DFT results

In₂Se₃ (Fddd) was studied in r2SCAN+rVV10, where its mass per unit volume equals 5.99 g/cm^3, its energy above the convex hull of competing phases equals 20 meV atom⁻¹ and its cohesive energy (E_coh) equals 3.33 eV atom⁻¹. As measured, In2Se3 (hexagonal) has a density of 5.8 g/cm³ (298 K). As measured, In2Se3 (phase not stated) has a cohesive energy of 3.05 eV per atom (heats of formation).